TiCo2ZnGe2 (P-3m1) | DFT-LDA | heat of formation: -0.38 eV/atom
NbB2 (P63/mmc) | DFT-LDA | theoretical bandgap energy: 0.00 eV; vs measured: NbB2 (phase not stated): band gap 0 eV (metallic, no gap)
TiMnNiAl (F-43m, cubic) | PBEsol+DMFT | long-time d-shell moment in the paramagnet (maximum over sites): 0.433 μ_B | largest instantaneous d-shell magnetic moment: 1.837 μ_B | ratio of the quasiparticle effective mass to the band mass: 1.366
Pt3STe5 (R3, rhombohedral) | HSE06+D3(BJ) | heat of formation: -0.48 eV/atom
TaMnIrAl (F-43m) | MACE-MPA-0 (machine-learned potential) | Hill shear modulus: 89.08 GPa | aggregate Young's modulus Y (VRH): 237.2 GPa | elastic stiffness c11: 306.8 GPa | elastic stiffness c12: 198.7 GPa | elastic stiffness c44: 124.5 GPa | Poisson's ratio (Voigt–Reuss–Hill average): 0.332
HfPtPdAu (I-4m2, tetragonal) | GGA-PBEsol (remark: without LO-TO splitting) | highest-frequency Γ mode without LO–TO splitting: 170 cm⁻¹
ordered HfSe2Br0.5Cl1.5 (P1, triclinic) | r2SCAN+D3(BJ) | heat of formation: -1.48 eV/atom
TiGe2 (P6222, hexagonal) | r²SCAN | wavenumber of the lowest-lying optical phonon at the Brillouin zone centre (negative if imaginary): 106.5 cm⁻¹
Fr2AgGaF6 (Fm-3m), -0.75% biaxial strain in the (111) plane | r²SCAN | theoretical bandgap energy: 3.35 eV
YAl3N4 (I-42m, tetragonal), on the lattice of YGa3N4 | DFT-LDA | theoretical minimum direct band gap: 2.896 eV
ordered Li3Sb0.5As0.5 (P-6m2, hexagonal), 1 + 1 superlattice | GGA-PBEsol | compression modulus: 33 GPa
BaV2PdO8 (P-3, trigonal), +1% biaxial strain in the (11-20) plane | r²SCAN | theoretical bandgap energy: 2.09 eV
AgCu3Al2 (P3m1, trigonal) | PET-OMat-S (machine-learned potential) | cell volume per atom: 14.1 Å³/atom
Ti2CrH2 (I4/mmm, tetragonal) | GGA-PBEsol | heat of formation: -0.29 eV/atom
CuAgGa2S2Se2 (P1, triclinic), on the lattice of CuAgIn2S2Se2 | GGA-PBEsol | wavenumber of the lowest-lying optical phonon at the Brillouin zone centre (negative if imaginary): 53.65 cm⁻¹
KLuSe2 (P-3m1, trigonal), -1% biaxial strain in the (10-10) plane | GGA-PBEsol | wavenumber of the lowest-lying optical phonon at the Brillouin zone centre (negative if imaginary): 82.88 cm⁻¹ | one-third of the trace of the high-frequency dielectric tensor: 5.782 | orientationally averaged refractive index in the long-wavelength limit: 2.405